DFT results

Within HSE06@PBE, the (110) surface of rock-salt NaF (Fm-3m) (11.3 Å film) is found to have a theoretical band gap of 6.98 eV. As measured, bulk NaF (Fm-3m) has a band gap of 11.5 eV.